Calculated properties

Formula  Symmetry  System  Method  Remark  Result
MgCu2 Laves phase  -  r2SCAN-optimized geometry  HSE06 + Boltzmann transport with a constant mean free path  not checked against measurements  transverse Lorentz-force magnetoresistance Δρ/ρ (mean over three axes, B × MFP = 100 T nm) 3.4 %; transverse Lorentz-force magnetoresistance Δρ/ρ (mean over three axes, B × MFP = 1000 T nm) 55 %; ordinary (orbital) longitudinal magnetoresistance averaged over three axes at a field–mean-free-path product of 100 T nm 1.8 %; ordinary (orbital) longitudinal magnetoresistance averaged over three axes at a field–mean-free-path product of 1000 T nm 27 %
Ru(0001) clean surface  -  reaction Pt(MeCp)Me3 → Pt(MeCp)Me2* + Me* (dissociative adsorption), 1.01 nm² supercell  RPBE//r²SCAN+rVV10  not checked against measurements  pre-reaction adsorption energy, negative when bound 0.57 eV; reaction energy ΔE, separated reactants → product, at the most favorable site found -0.41 eV
YAG (Y3Al5O12)  Ia-3d  Ru on Al's site, on the 16a site with 6 O neighbours at a mean 1.92 Å, in the growth that favours it most, with chemical potentials relative to the elements of 0 eV for Ru and -5.65 eV for Al  r²SCAN with HSE06 band edges  not checked against measurements  formation energy at the VBM for charge state +2 -4.19 eV; formation energy at the VBM for charge state +1 -2.21 eV; formation energy at the VBM for charge state 0 0.98 eV; formation energy at the VBM for charge state -1 5.40 eV; formation energy (EF = Eg/2) 0.91 eV
silicon dangling bond with two Si neighbors and one O neighbor, near the interface between Si(001) and SiO2  -  z = 1.3 Å into Si, with z = 0 at interface 1  HSE06  one site in one model; this method failed its lab check  vertical charge transition level above the Si VBM (charge +1 → 0) 0.76 eV; relaxation energy after the vertical transition from charge +1 to 0 0.48 eV; vertical charge transition level above the Si VBM (charge 0 → +1) -0.14 eV; relaxation energy after the vertical transition from charge 0 to +1 0.42 eV; total mass-weighted displacement, +1/0 3.0 amu^½ Å
dried amorphous SiO2, with strained, exposed Si and 1.4 free OH per nm²  -  reaction O-H* + GeH4 → O-GeH3* + H2, 1.45 nm² cell, gas at 10 Pa  transition-state theory on ωB97M-V//r²SCAN+rVV10  r2SCAN+rVV10 missed its lab check on sticking probabilities; one patch of a glass that a learned potential made; the slab has a lower form; with estimated vibrations  log10 of the site-normalised net rate (s⁻¹) at 150 °C, parallel reactions not considered -19.1; log10 of the site-normalised net rate (s⁻¹) at 250 °C, parallel reactions not considered -15.3; log10 of the site-normalised net rate (s⁻¹) at 350 °C, parallel reactions not considered -12.6; log10 of the site-normalised net rate (s⁻¹) at 450 °C, parallel reactions not considered -10.7
gas-phase reaction BMe2(dmp) → BMe2 + dmp  -  dmp: 3-dimethylaminopropyl  PBE0-D3(BJ)  -  r(B-C), leaving ligand, reactant geometry 1.636 Å; r(B-N), leaving ligand, reactant geometry 1.704 Å; total bond order to the leaving ligand (Wiberg-Mayer analysis) 1.56; net Bader charge on the leaving group in the reactant -0.58 e; unrelaxed electronic dissociation energy 594 kJ mol⁻¹
balanced reaction MoCl4(g) + 2 CH3CH(CH3)OH(g) ⟶ Mo(s) + 4 HCl(g) + 2 CH3C(CH3)O(g)  -  -  ωB97M(2) with measured sublimation enthalpies  the same calculation in ωB97M-V missed its lab check  heat of reaction at 298 K (ΔH) 0.86 eV
monoclinic ZrO2, space group P21/c, with Ce substituted on 6.25% of the cation sublattice  -  zero stress, one Zr30Ce2O64 special quasirandom structure (SQS)  HSE06 on r²SCAN+rVV10 geometries  not checked against measurements  highest occupied state relative to that of the ferroelectric Pca2_1 phase (anion alignment) -0.02 eV; conduction band minimum relative to that of the polar Pca21 phase (aligned at the anions) 0.08 eV
clean Si0.75Ge0.25(001)-2×1  -  band of the rock of SiH2 bonded to two Si (mixed with the motion of the slab's own bonds; torsion of SiH2 bonded to Si; the lower in wavenumber of 2 such; one mode per cell) at the reacting site after the step Si2H6(g) → Si2H5* + H* (at the two atoms of one dimer (bare Si and bare Si)), 2.4 nm² surface cell  PBEsol  the product may have lower forms; less sure, as it couples to atoms that were held  ω_harm 325 cm⁻¹
YGa2 intermetallic  P6/mmm  r2SCAN-optimized geometry  LAK  the lattice has imaginary phonons at 295 K in one or more functionals  Sharvin conductance per unit area through the (0001) plane 0.421 ×10¹⁵ S/m²; Sharvin conductance per unit area through the (10-10) plane 0.505 ×10¹⁵ S/m²; Sharvin conductance per unit area through the (11-20) plane 0.505 ×10¹⁵ S/m²; Sharvin conductance per unit area through the (10-11) plane 0.492 ×10¹⁵ S/m²
TS of the silylation AlH(CH3)2(g) + SiH4(g) → Al(SiH3)(CH3)2(g) + H2(g)  -  on the singlet potential energy surface  ωB97X-D3(BJ)  -  magnitude of the imaginary vibrational frequency 1210 cm⁻¹; Al–H bond length (additional bond between the reactants) 1.69 Å; MBO of the extra Al–H bond between the two reactants 0.30; Hirshfeld fragment charge (first reactant) 0.02 e
2H-AlN  -  nearest-neighbor O_N–Vac_N pair, charge -1, spin 1/2, about Cs symmetry, nucleus: Al with 2 N at 2.01 to 2.02 Å and 1 Al at 2.61 Å, with the most spin  DD-PBE0 on HSE06 geometries  -  e²qQ/h of ²⁷Al -5.86 MHz; net unpaired spin inside the atomic Voronoi polyhedron 0.224 electrons
wurtzite-type GaN with scandium substituted on 41.7% of the cation sites  -  zero stress, one Ga28Sc20N48 special quasirandom structure (SQS)  PBEsol  -  a lattice parameter 3.331 Å; c lattice parameter 5.180 Å
gaseous HfCp(NH2)  -  name: amido(cyclopentadienyl)hafnium  ωB97M-V//ωB97X-D3(BJ)  spin-contaminated  Eel(S = 1) − Eel(S = 0) 0.35 eV
reaction Mo((CH3)3CN)(N(CH3)2)* → Mo(N(CH3)2)* + (CH3)3CN* on Si-terminated Mo5Si3(110)  -  -  harmonic transition-state theory on r²SCAN+rVV10//rev-vdW-DF2  the same calculation in rev-vdW-DF2 missed its lab check on barriers; a ligand is bound by another atom than usual; no saddle was found on the path  lg(k_fwd/s⁻¹) at 200 °C 9.7; lg(k_fwd/s⁻¹) at 300 °C 10.8; lg(k_fwd/s⁻¹) at 400 °C 11.5
gaseous BH(vinyl)  -  name: hydrido(vinyl)boron  ωB97M-V//ωB97X-D3(BJ)  not checked against measurements  adiabatic electron affinity (anion optimises to a rearranged structure) 2.25 eV
slab model of the monoclinic ZrO2 (001) surface (P21/c, free-standing, 6 cation layers)  -  biaxially strained by +3%, no adsorbates  r²SCAN on r²SCAN+rVV10 geometries  not checked against measurements  surface energy γ (mean of both faces, relative to the equally strained crystal) 1.59 J m⁻²; energy with respect to strain-free monoclinic bulk (P21/c) 540.1 meV per cation; bulk energy difference ΔE (equally strained parent crystal minus unstrained monoclinic P21/c) 68.0 meV per cation; size of the vacuum-level shift from one face to the other 0.00 eV
SiCl3N(C(CH3)(NCH3))(CH3) adsorbed on Si-terminated IrSi(011) (axes b < a < c)  -  -  optB88-vdW//rev-vdW-DF2  the same calculation in rev-vdW-DF2 missed its lab check; a lower, chelated state may have been missed  adsorbate binding energy (negative = attractive) -1.51 eV; formation energy referenced to gas-phase CH4, NH3, SiH4, HCl and H2 -0.20 eV
monoclinic Ga2O3  -  Te_O defect, O site type: 3 × Ga at mean 1.91 Å, spin polarization 1 μB at q = +1 and 0 μB at q = 0  DD-r²SCAN  one charge is never the lowest (negative U)  offset ΔQ of the potential energy curve minima for charge states +1 and 0 3.83 amu^½ Å; maximum atomic displacement between charge states +1 and 0 0.27 Å
YPd3S4 (yttrium palladium sulfide)  Pm-3n  r2SCAN-optimized geometry  PBEsol + Boltzmann transport with a constant mean free path  not checked against measurements  transverse Lorentz-force magnetoresistance Δρ/ρ (mean over three axes, B × MFP = 100 T nm) 3.1 %; transverse Lorentz-force magnetoresistance Δρ/ρ (mean over three axes, B × MFP = 1000 T nm) 73 %; ordinary (orbital) longitudinal magnetoresistance averaged over three axes at a field–mean-free-path product of 100 T nm 1.6 %; ordinary (orbital) longitudinal magnetoresistance averaged over three axes at a field–mean-free-path product of 1000 T nm 19 %
isolated Na⁰–I⁰ atom pair  -  zero of energy at infinitely separated atoms, lowest electronic state obtained  scalar-relativistic MP2  not checked against measurements  E_int at R = 1.2 Å 43.32 eV; E_int at R = 1.3 Å 29.61 eV; E_int at R = 1.4 Å 20.46 eV; E_int at R = 1.5 Å 14.01 eV; E_int at R = 1.6 Å 9.260 eV; E_int at R = 1.8 Å 3.008 eV
YPd intermetallic  Cmcm  -  PBEsol  not checked against measurements  electron-phonon coupling constant λ 0.265; a-axis transport EPC constant 0.275; transport electron-phonon coupling constant λtr along b 0.275; λtr,c 0.273; Allen-Dynes logarithmic average phonon frequency 11.1 meV
gas-phase dissociative electron attachment e⁻ + PdCp(NH2) → PdCp⁻ (rearranged) + NH2  -  -  ωB97M-V//ωB97X-D3(BJ)  not checked against measurements  thermochemical threshold at 0 K 0.86 eV
cubic InAs  F-43m  Ti_In defect, defects of charge +1, ignoring scattering from mobile carriers  r²SCAN + T-matrix and Boltzmann transport  this method missed its lab check on dopants that give free carriers; the defect's scattering is probably a little low; the host's gap nearly or wholly closes in this functional  κL at 300 K with 1 × 10¹⁷ defects/cm³ 24.2 W/m·K; κL at 300 K with 1 × 10¹⁸ defects/cm³ 24.0 W/m·K; kL (300 K, defect conc. 1e19 cm⁻³) 22.6 W/m·K; lattice heat conductivity for 1 × 10²⁰ defects per cubic centimetre at 300 K 15.9 W/m·K; lattice thermal conductivity κL (300 K, 1e21 defects/cm³) 7.19 W/m·K